{"formula": "O atom adsorbed on Ru(0001) at a C2H5 precoverage of 5.9 nm⁻²", "case": "1.02 nm² cell", "xc": "r2SCAN+rVV10//rev-vdW-DF2", "remark": "the same calculation in rev-vdW-DF2 missed its lab check on clean surfaces", "reaction energy of formation from gaseous H2O and gaseous H2 [eV]": -0.53, "weakening of adsorption relative to the clean surface (positive if weaker) [eV]": 0.19}